Calculated properties

HfOs (space group Pm-3m) / r2SCAN / phonon-limited resistivity along the most conductive direction at room temperature: 4.02 μΩ·cm / electrical resistivity anisotropy ratio (max/min): 1.00 / phonon contribution to the resistivity at 77 K (Ziman formula, r2SCAN meta-GGA): 0.60 μΩ·cm / r2SCAN phonon-limited TCR at room temperature: 0.363 % per K / Drude relaxation time at room temperature (r2SCAN): 76.3 fs / Drude plasma frequency calculated with r2SCAN: 4.00 eV
CsGaO₂ (space group C2/c, no. 15) / r2SCAN (remark: without LO-TO splitting) / highest Γ-point phonon frequency: 661 cm⁻¹
Mg2RuH6 (space group I4/m) / r2SCAN / calculated minimum direct band gap: 3.53 eV
MgThO3 (space group Pnma) / r2SCAN / mass per unit volume: 8.22 g cm⁻³ / ΔE vs. competing phases: 127 meV atom⁻¹ / cohesive energy E_c: 6.81 eV per atom
K2AuScI6 (space group P4/mmm) / DD-RSH-CAM with spin-orbit coupling / calculated energy by which the lowest direct gap exceeds the band gap with the DD-RSH-CAM functional: 0.89 eV
VMnFe2Co2 (space group P3m1) / PBE / mean atomic volume: 11.6 A^3/atom
scandium oxide fluoride (space group Pca2₁, no. 29) / r2SCAN / enthalpy of formation: -4.06 eV per atom
MgZr₂CF₄ (space group P-3m1, no. 164), wavelength: 1550, thickness: 10 / PBEsol / b* component in CIE L*a*b* color space: 39 / chroma in the L*a*b* color space: 40 / solar-weighted absorptance of a planar surface: 48 % / visible light transmittance of a film 10 nm thick: 87 % / spectral bandwidth of optical hyperbolicity: 1.96 eV / polarization contrast in reflectance at 1550 nm: 72 points